Computed values

| compound | space group | case | method | remark | result |
|---|---|---|---|---|---|
| the gas-phase protolysis Ir(acac)(cod) + H2O2 → Ir(OOH)(cod) + Hacac | - | Hacac: acetylacetone (enol), acac: acetylacetonate, cod: 1,5-cyclooctadiene | ωB97X-D3(BJ) | - | entropy change from separated reactants to the transition state on the singlet potential energy surface at 298 K and 1 bar -167.2 J/(mol K); ΔZPE‡ (singlet, relative to separated reactants) 3.5 kJ/mol |
| pristine bixbyite Y2O3(111) | - | etch step *OH + *OH → *O + H2O(g) (H2O forming from OH and a neighbouring OH; once the site has reacted with 2 HCl), 1.94 nm² slab model | rev-vdW-DF2//r2SCAN+rVV10 | not checked against measurements; the initial surface may have a lower form | reaction energy for infinitely separated products 3.26 eV; E(adsorbed products) − E(reactants), before desorption 1.99 eV |
| am-In2O3 | - | O atom (bonded to 4 In; 2.87 Å from the defect) at interstitial H (charge -1; as H on metal; nearest metals In at 2.1 Å, In at 2.2 Å, In at 2.4 Å, In at 2.5 Å and In at 3.2 Å) | DFT-r2SCAN | such values missed their lab check; a learned potential made the glass; usually not the lowest form at this charge; includes a lasting rearrangement of the glass | C_Q (e²qQ/h) of ¹⁷O -3.11 MHz; asymmetry parameter η of the electric field gradient tensor 0.66 |
| first-order saddle point for O diffusion into the stepped Ru(10-15) surface | - | the weakest-bound atom of a 14.8 O atoms/nm² adlayer (15 per cell), others kept on the surface, between its most stable site within 2.15 Å below the surface and that 2.15–4.3 Å deep | rev-vdW-DF2 | - | lower frequency of the two O modes orthogonal to the reaction coordinate in a rigid host 589 cm-1; frequency ν of the stiffer of the two O vibrations perpendicular to the diffusion path, host held fixed 761 cm-1 |
| ZnSe | - | Ge_Zn, net magnetization 0 μB (q = +2), 1 μB (q = +1) | DD-r2SCAN | such barriers missed their lab check, and real ones can be far lower | Marcus-theory energy barrier to electron capture, initial charge +2 0.39 eV; classical hole capture barrier at charge +1 from the configuration coordinate diagram 0.25 eV; Marcus activation energy for hole capture by the defect in charge state +1 0.17 eV |
| gaseous ZnMe2(NMe3) | - | name: dimethyl(trimethylamine)zinc | binary-encounter-Bethe (BEB) theory on G0W0 levels//ωB97X-D3(BJ) | this method missed its lab check | peak total electron-impact ionisation cross-section 21.2 Å² |
| diamond cubic Si | Fd-3m | Br on Si's site, charge +2, 1 unpaired electron, no free-carrier scattering, 1e20 defects/cm³ | HSE06 (partly with r2SCAN force constants) + T-matrix and Boltzmann transport | the same calculation in r2SCAN missed its lab check on dopants that give free carriers; leaves out scattering by the defect's spin or reorientation; from a small supercell, whose images affect the defect strongly; rough, as an atom is too loosely held to be harmonic | κL (300 K, defect mass perturbation only) 103 W m⁻¹ K⁻¹; κL (300 K, defect IFC perturbation only) 68.9 W m⁻¹ K⁻¹ |
| monoclinic ZrO2 | P21/c | Sc on Zr's site next to Y on Zr's site, charge -1, spin 1/2, about C1 symmetry, nucleus: Zr with 7 O at 2.06 to 2.19 Å, 2.18 Å from the atom with the most spin | PBEsol on HSE06 geometries | this charge is never the stable one; the isotropic part lacks core polarization | axial hyperfine parameter b of ⁹¹Zr (defined by A∥ = a + 2b) 0.33 MHz |
| the aqueous cleavage of the Si-Ge bond of SiH3-GeH3 (a cluster model of SiGe) by HF2⁻ with NH4⁺ | - | 3 further explicit waters, etchant at 1 mol/L, its parts already together, associative path | LC-ωPBE-D3(BJ)/SMD//B3LYP-D4 | this method missed its lab check; rough, as its top isn't a saddle; ωB97M-V's barriers for Ge and SiGe are far above those from measured etch rates | Gibbs free energy of activation ΔG‡ at 25 °C for the greatest climb from the reactants or any previously reached minimum 102.7 kJ/mol; log₁₀(k_TST/s⁻¹) per bond (25 °C, [preassociated etchant] = 1 M) -5.2 |
| layer of atomic H on the Mo/Si-terminated tetragonal MoSi2(110) surface | - | H coverage of 9.3 atoms/nm² | RPBE on rescaled rev-vdW-DF2 geometries | the same calculation in rev-vdW-DF2 missed its lab check on pure metals; metastable, as a structure with two adatoms bonded lies lower | average adsorption energy per H atom with respect to ½ H2(g), negative for exothermic adsorption -0.15 eV |
| monoclinic HfO2 | P21/c | Ba on Hf's site next to a vacancy of O, charge -1, spin 1/2, on the O site with 3 Hf at a mean 2.08 Å, about C1 symmetry, nucleus: Hf with 6 O at 1.99 to 2.24 Å, 3.59 Å from the atom with the most spin | PBEsol on HSE06 geometries | - | spin density integrated over the atom's Voronoi cell 0.208 electrons |
| Pd interface diffusion at the Rh(111) ∥ α-quartz SiO2(0001) CSL interface (O-terminated) | - | 13:4 surface unit cells, twist angle 13.9°, in-plane strain in SiO2 of -1.5% and -1.5% | RPBE | the same calculation in r2SCAN missed its lab check; an idealized interface | Pd_Rh–V_Rh pair migration barrier along [-101] 2.01 eV; Pd_Rh–V_Rh pair migration barrier along [1-21] 2.01 eV; migration activation energy Em of interstitial(cy) Pd parallel to [-101] 1.49 eV; migration activation energy Em of interstitial(cy) Pd parallel to [1-21] 1.49 eV |
| the aqueous equilibrium [Mo(OH)4(H2O)2] + C2H4O2 ⇌ [Mo(C2H3O2)(OH)3(H2O)2] + H2O | - | ligand, in any protonation state: acetate | PBE0-D3(BJ)/SMD//B3LYP-D4 with no outer waters | not checked against measurements, and ωB97M-V/SMD's mean absolute error on binding constants is 9.3 log units | logarithmic equilibrium constant log K at 25 °C 5.9 |
| HO2⁻-mediated oxidation of the Si-Si bond of Si(OH)3-Si(SiH3)2GeH3 (cluster model for SiGe) in water | - | with 3 extra water molecules treated explicitly, 1 mol L⁻¹ etchant, oxidation via a multistep mechanism | r2SCAN-D4/SMD//B3LYP-D4 | this method missed its lab check; the change with temperature is unreliable | lg(k/s⁻¹) per bond from Eyring theory at 80 °C and c(etchant) = 1 mol/L 6.5 |
| HfZrO4 | Pc | W on Hf's site next to a vacancy of Hf, polar orthorhombic phase, Hf and Zr in alternate (001) planes, charge -3, spin 1/2, about C1 symmetry, nucleus: O with 1 W at 2.02 Å, 2 Zr at 2.15 to 2.26 Å and 1 Hf at 2.37 Å, 2.02 Å from the atom with the most spin | r2SCAN on HSE06 geometries | in a test radical the isotropic part was over 25% off the all-electron value | a_iso(¹⁷O) -1.79 MHz; ¹⁷O anisotropic hfi parameter (A∥ − a)/2 -3.77 MHz |
| exchange reaction InF3(g) + SiCl4(g) → InClF2(g) + SiCl3F(g) | - | - | transition-state theory with Eckart tunneling on ωB97M-V//ωB97X-D3(BJ) | not checked against measurements; part of the path wasn't followed, so the barrier may be higher; overstated, as the saddle lies below the reactants | log10 of the bimolecular rate constant in cm³/(molecule·s) at 100 °C (high-pressure limit) -11.0; log10 of the bimolecular rate constant in cm³/(molecule·s) at 200 °C (high-pressure limit) -11.7; log10 of the bimolecular rate constant in cm³/(molecule·s) at 300 °C (high-pressure limit) -12.1; log10 of the bimolecular rate constant in cm³/(molecule·s) at 400 °C (high-pressure limit) -12.4 |